Calculated properties

DFT (r2SCAN) gives B19 PtNb (uniaxial strain ε = +0.8% along [001]) a maximum first-shell bond length around platinum of 2.917 Å and an average strain perpendicular to the loading direction of -0.212 %. DFT (r2SCAN) predicts that orthorhombic Cu4TiAgPt4 in Pmmm (at a pressure of 5 GPa) has a maximum first-shell bond length around platinum of 2.838 Å and a ΔV/V of -2.441 %. DFT (r2SCAN) gives orthorhombic PtCuPd4Fe2 in Cmmm (at a pressure of 8 GPa) a maximum first-shell bond length around platinum of 2.722 Å and a ΔV/V of -3.758 %. DFT (r2SCAN) predicts that B19 PtMo (biaxial ε∥ = -0.8%, (010) plane) has a maximum first-shell bond length around platinum of 2.820 Å and an εzz (z normal to the (010) plane) of 0.501 %. DFT (r2SCAN) gives orthorhombic Pt2W in Immm a maximum first-shell bond length around platinum of 2.813 Å. r²SCAN+D3(BJ) gives triclinic PtS2Cl6 in P-1 (at a pressure of 6 GPa) a maximum first-shell bond length around platinum of 2.289 Å and a ΔV/V of -18.26 %. DFT (r2SCAN) predicts that monoclinic Pt2P3N in P21 (uniaxial strain ε = -1.5% along [010]) has a maximum first-shell bond length around platinum of 2.426 Å and an average strain perpendicular to the loading direction of 0.324 %. DFT (r2SCAN) gives orthorhombic NiPtGeSi in Pmm2 (at a pressure of 2.5 GPa) a maximum first-shell bond length around platinum of 2.846 Å and a ΔV/V of -1.576 %. DFT (r2SCAN) gives monoclinic ordered PtSi0.75Ge0.25 in Pm (uniaxial strain ε = -2% along [001]) a maximum first-shell bond length around platinum of 3.017 Å and an average strain perpendicular to the loading direction of 0.710 %. DFT (r2SCAN) gives orthorhombic Pt4CrV in Pmmm (remark: doubtful) a maximum first-shell bond length around platinum of 2.858 Å. DFT (r2SCAN) gives monoclinic Au3Pt in C2/m (biaxial ε∥ = -1.2%, (001) plane) a maximum first-shell bond length around platinum of 2.904 Å and an εzz (z normal to the (001) plane) of 2.057 %. r²SCAN+D3(BJ) gives monoclinic Pt2Ta2HfS10 in C2/m (biaxial ε∥ = -0.75%, (100) plane) a maximum first-shell bond length around platinum of 2.413 Å and an εzz (z normal to the (100) plane) of 0.728 %. DFT (r2SCAN) predicts that orthorhombic PtRb2Se2 in Immm (biaxial ε∥ = +3.6%, (100) plane) has a maximum first-shell bond length around platinum of 2.498 Å and an εzz (z normal to the (100) plane) of -1.032 %. DFT (r2SCAN) predicts that Ta2NiIrPt2Zn2 in C222 (+1.6% biaxial strain in the (001) plane) has a maximum first-shell bond length around platinum of 2.857 Å and an εzz (z normal to the (001) plane) of -1.305 %. r²SCAN+rVV10 gives monoclinic PtSn2S3Se3 in Cm (at a pressure of 3 GPa) a maximum first-shell bond length around platinum of 2.508 Å and a ΔV/V of -7.607 %. DFT (r2SCAN) predicts that MnPtNi4 in Cmmm (+1.5% uniaxial strain along [100]) has a maximum first-shell bond length around platinum of 2.621 Å and an average strain perpendicular to the loading direction of -0.530 %. DFT (r2SCAN) gives orthorhombic Pt5Rh in Cmmm (biaxial ε∥ = +3%, (010) plane) a maximum first-shell bond length around platinum of 2.852 Å and an εzz (z normal to the (010) plane) of -4.043 %. DFT (r2SCAN) gives orthorhombic Pb2PtCaO6 in Cmmm (uniaxial strain ε = +4.5% along [100]) a maximum first-shell bond length around platinum of 2.003 Å and an average strain perpendicular to the loading direction of -1.319 %. DFT (r2SCAN) predicts that monoclinic Ni10PtFe in C2/m (uniaxial strain ε = -2.4% along [010]) has a maximum first-shell bond length around platinum of 2.556 Å and an average strain perpendicular to the loading direction of 0.950 %. DFT (r2SCAN) predicts that orthorhombic Pd2Pt in Cmcm has a maximum first-shell bond length around platinum of 2.801 Å. DFT (r2SCAN) gives WCoPt in Imm2 (+2% uniaxial strain along [010]) a maximum first-shell bond length around platinum of 2.722 Å and an average strain perpendicular to the loading direction of -0.773 %.